formula & symmetry & system & theory & result \\
\hline
ordered AlP0.5As0.5 & F-43m & - & TPSS & average electron effective mass 0.31 m₀ \\
ZnCd2MgTe4 & Cm & +2% biaxial strain in the (001) plane, other dimensions held & PBE0@PBE & calculated band gap 2.21 eV \\
Ga2SeS & P-6m2 & at 2 GPa & PBE+D3(BJ) & mean atomic volume 21.8 Å^3/atom \\
SnZnS2 & Pm & - & PBEsol & bulk elastic modulus 45 GPa \\
MnFePdNi5 & P4/mmm & - & PBEsol & mean atomic volume 11.4 Å^3/atom \\
Al3GaPAs3 & R3m & -2% biaxial strain in the (0001) plane & PBE & ε_⊥ (normal to the (0001) plane) 0.987 % \\
ordered SrTe0.75Se0.25 & Pm-3m & - & PBEsol & G_Hill 23.14 GPa; Young's modulus (Voigt–Reuss–Hill average) 57.54 GPa; elastic constant C11 89.95 GPa; elastic constant C12 11.12 GPa; elastic constant C44 15.95 GPa \\
V3ZrO8 & P-4m2 & - & PBE & density ρ 4.320 g/cm3; ⟨d_NN⟩ 1.936 Å; unit-cell edge length a 3.824 Å; c 9.781 Å; ⟨d⟩ from the V site to its 6 NNs 1.943 Å \\